* C_O-H complex near the a-HfO₂/a-InGa₃Zn₂O₈ interface, 1.9 Å into the amorphous InGa3Zn2O8 from interface 1: TASK (remark: one site in one model; the glass itself may hold the carrier; the passivant doesn't stay bonded at the defect; includes a wider rearrangement of the stack; an unsure charge correction; its depth differs with its charge; the same calculation in HSE06 missed its lab check) thermodynamic transition level ε(+7/+5) relative to the valence band maximum of amorphous InGa₃Zn₂O₈ 2.46 eV